First-principles data

HfNiAu [I4mm, no. 107] by r2SCAN => magnetic moment per atom 0.00 μB per atom
CeFe2Ga8 [Pbam] by r2SCAN => maximum on-site magnetic moment 2.04 μB, saturation magnetization 0.00 T, magnitude of the spin polarisation of the Fermi-level density of states 0.00 %
Al2MoO6 [P42/mnm, no. 136] by r2SCAN => maximum over directions of the r2SCAN lattice thermal conductivity (LTC) at 300 K 12.04 W m-1 K-1
TiVP [Pnma] by r2SCAN => density ρ 5.34 g/cm³, energy above the lowest-energy combination of other phases -149 meV/atom, cohesive energy 5.43 eV/atom, total DOS at the Fermi energy 0.43 per eV per atom
zinc-blende GeSi [F-43m] by G0W0 with spin-orbit coupling => theoretical energy band gap 1.20 eV [expt.: Si0.5Ge0.5 (alloy, amorphous): optical gap = 1.43 eV (film, hydrogenated a-Si,Ge:H, about 50 at.% Ge, magnetron sputtered, Tauc plot)]
CrSF [Pmmn, no. 59] by HSE06 => theoretical Eg^dir 1.58 eV
MgCd2Se3 [Imm2] by r2SCAN => enthalpy of formation -1.00 eV/atom
In3Sb2Te [Immm, no. 71], (010) surface plane by r²SCAN+rVV10 => E_surf 0.44 J/m^2